DFT results

* Ga5PAs4 (space group I-4m2), +1.6% biaxial strain in the (001) plane: HSE (remark: without LO-TO splitting) highest Γ-point phonon frequency 352 1/cm